First-principles data

NiCoV (space group Cmcm) | r²SCAN | mean ε2 over 800–2500 nm (interband only, no Drude term): 48